* Sb1 Se1 Zr1 (Immm, no. 71): r²SCAN+SOC formation energy -1.1 eV/atom